Calculated properties

BaSr3Ir2O9 [P-3m1]
functional: DFT-PBEsol
remark: doubtful: the cell and its end members may not have kept one structure
energy of mixing from Ba4Ir2O9 and Sr4Ir2O9 in the P-3m1 structure: 38.62 meV/atom